We ran r2SCAN+rVV10 on AlCl3 adsorbed on amorphous Al2O3 with 7.2 F per nm² (molecularly adsorbed at 0.90 per nm²) (remark: one small patch, and a learned potential made the glass; the surface is metastable, as it has a lower form; a bond of the surface opens) and found that its closest bonding distance of adsorbate Cl to surface Al is 2.36 angstrom, its closest bonding distance of adsorbate Al to surface F is 1.79 angstrom and its largest adsorption-induced change in Al-Cl bond length is 0.172 angstrom.